{"compound": "cubic HfAg₃S₄", "space_group": "P4̄3m", "method": "HISS", "average DOS within approximately ±0.4 eV of the Fermi level [states/eV per atom]": 0.591}
{"compound": "cubic TiIrCuAl", "space_group": "F4̄3m", "system": "neutral vacancy on the Cu sublattice, 32-atom simulation cell, with respect to the elemental phases", "method": "DFT-PBEsol", "defect formation enthalpy ΔH_f [eV]": 0.46}
{"compound": "SrCuAs", "space_group": "P-6m2", "system": "(11-20) surface, 8.3 Å film", "method": "DFT-r2SCAN", "conduction band minimum below the vacuum level [eV]": 2.79}
{"compound": "tetragonal NiPtAl₄", "space_group": "P4/mmm", "method": "N12-SX", "computed E_g [eV]": 0.00}
{"compound": "Mg2Sn3O8", "space_group": "C2/m", "method": "MACE-MPA-0+D3(BJ) (machine-learned potential)", "cell volume per atom [A^3/atom]": 12.6}
{"compound": "rhombohedral AuSn₂Sb (112̄0)", "space_group": "R3̄m", "system": "thickness t = 4.2 Å", "method": "DFT-r2SCAN", "average DOS within approximately ±0.2 eV of the Fermi level [states/eV per atom]": 0.467}
{"compound": "tetragonal Hf₅W₄", "space_group": "I4/mmm", "method": "DFT-r2SCAN", "computed E_g [eV]": 0.00}
{"compound": "tetragonal Co₃Ni", "space_group": "I4/mmm", "method": "DFT-r2SCAN", "lattice parameter a [Å]": 3.514, "cell parameter along the c axis [Å]": 6.924}
{"compound": "L12 TiAl3", "space_group": "Pm-3m", "system": "(111) surface, 11.4 Å film", "method": "r²SCAN+rVV10", "remark": "doubtful: it includes the strain energy of another functional's geometry", "surface energy σ [J m-2]": 1.26}
{"compound": "triclinic GaAl₂N₂P", "space_group": "P1", "system": "Ge-on-Al substitution (site 3 of 4), site fraction 1/8", "method": "r²SCAN+SOC", "remark": "doubtful: it includes the strain energy of another functional's geometry", "substitutional energy [eV]": 3.47}
{"compound": "tetragonal Ni₅Ga₂Sb", "space_group": "I4/mmm", "system": "neutral vacancy on the Sb sublattice, supercell size: 32 atoms", "method": "DFT-HSE06", "average DOS within approximately ±0.4 eV of the Fermi level [states/eV per atom]": 0.371}
{"compound": "orthorhombic In₃GaP₂As₂", "space_group": "Fmm2", "system": "neutral Ga self-interstitial, 32-atom simulation cell, with respect to the elemental phases", "method": "BEEF-vdW", "remark": "doubtful: it includes the strain energy of another functional's geometry", "defect formation enthalpy ΔH_f [eV]": 2.74}
{"compound": "CrIr₂", "system": "(001) slab, ~8 Å thick ({0001} of the parent hexagonal lattice)", "method": "DFT-r2SCAN", "computed E_g [eV]": 0.00}
{"compound": "Sr7Ag3", "space_group": "P63mc", "system": "In substituting for Ag, 1 in 12", "method": "r²SCAN+SOC", "average DOS within approximately ±0.4 eV of the Fermi level [states/eV per atom]": 0.864}
{"compound": "tetragonal Nb₅Mo₄Ru", "space_group": "P4/mmm", "method": "DFT-PBEsol", "cell volume per atom [A^3/atom]": 16.2}
{"compound": "YPd4Sb2", "space_group": "P42/mnm", "system": "(001) surface, 6.5 Å film", "method": "DFT-r2SCAN", "average DOS within approximately ±0.2 eV of the Fermi level [states/eV per atom]": 0.471}
{"compound": "orthorhombic HfFeP", "space_group": "Pnma", "system": "S-on-P substitution, site fraction 1/8", "method": "DFT-r2SCAN", "average DOS within approximately ±0.4 eV of the Fermi level [states/eV per atom]": 0.606}
{"compound": "rhombohedral YTlSeTe", "space_group": "R3m", "system": "neutral Se self-interstitial, 28-atom simulation cell, with respect to the elemental phases", "method": "DFT-PBEsol", "defect formation enthalpy ΔH_f [eV]": 0.63}
{"compound": "monoclinic Ag₂MnF₅", "space_group": "C2/c", "system": "Hg-on-Ag substitution, site fraction 1/8", "method": "DFT-PBEsol", "remark": "doubtful: it relaxed to a cell whose proportions differ from the given one's by over 8%", "substitutional energy [eV]": -0.16}
{"compound": "monoclinic BiSbSSeTe", "space_group": "C2/m", "method": "OFR2", "remark": "doubtful: it includes the strain energy of another functional's geometry", "formation energy referenced to the C2/m phases of Sb₂SSeTe and Bi₂SSeTe [meV/atom]": -6.066}
{"compound": "trigonal MgIr₂Sn₂ (0001)", "space_group": "P3̄m1", "system": "thickness t = 10.8 Å", "method": "DFT-HSE06", "computed E_g [eV]": 0.00}
{"compound": "monoclinic TaNbMoAl₉", "space_group": "Cm", "system": "neutral vacancy on the Al sublattice (next to 8 Al, 2 Nb and 2 Ta), supercell size: 36 atoms", "method": "DFT-PBEsol", "average DOS within approximately ±0.4 eV of the Fermi level [states/eV per atom]": 0.273, "cell spin magnetic moment [μ_B]": 0.000, "largest local magnetic moment (spin contribution) [μ_B]": 0.000}
{"compound": "RbZnP", "space_group": "P-6m2", "method": "SG4", "remark": "doubtful: it includes the strain energy of another functional's geometry", "ΔE_f [eV atom⁻¹]": -0.35}
{"compound": "Pt2Ni8Ga", "space_group": "C2/m", "system": "(110) surface, 6.9 Å film", "method": "DFT-HSE06", "computed E_g [eV]": 0.00}
{"compound": "hexagonal W₂Ru₃Ir₃", "space_group": "P6̄m2", "system": "neutral W-on-Ru antisite defect, 24-atom simulation cell, with respect to the elemental phases", "method": "DFT-HSE06", "remark": "doubtful: it includes the strain energy of another functional's geometry", "defect formation enthalpy ΔH_f [eV]": 1.10}
{"compound": "triclinic La₆Sn₂Te₃S", "space_group": "P1̄", "system": "neutral Sn-on-Te antisite defect (site 1 of 2), supercell size: 36 atoms", "method": "DFT-r2SCAN", "average DOS within approximately ±0.4 eV of the Fermi level [states/eV per atom]": 0.339}
{"compound": "orthorhombic KHg₂AlS₄ (100)", "space_group": "I222", "system": "thickness t = 12.8 Å", "method": "DFT-PBEsol", "computed direct band gap [eV]": 1.940}
{"compound": "VCu2", "space_group": "I4/mmm", "system": "(101) surface, 9.8 Å film", "method": "DFT-HSE06", "workfunction [eV]": 4.31}
{"compound": "orthorhombic RuB₂", "system": "vanadium-on-Ru substitution, site fraction 1/8", "method": "DFT-r2SCAN", "substitutional energy [eV]": -0.99}
{"compound": "Zr3FeCu", "space_group": "C2/m", "system": "(100) surface, 3.9 Å film", "method": "r²SCAN+rVV10", "remark": "doubtful: it includes the strain energy of another functional's geometry", "surface energy σ [J m-2]": 2.02}
{"compound": "cubic PtS₂ (001)", "space_group": "Fd3̄m", "system": "thickness t = 12.5 Å", "method": "DFT (LDA)", "ionization potential (IP) [eV]": 5.76}
{"compound": "MgV2P2O10", "space_group": "C2/m", "system": "Cr substituting for V, 1 in 6", "method": "DFT-r2SCAN", "lattice parameter a [Å]": 8.850, "b-axis lattice constant [Å]": 6.351, "cell parameter along the c axis [Å]": 6.327, "average nearest-neighbor distance at the doped site [Å]": 1.637, "relative variation of the volume per atom [%]": -0.398}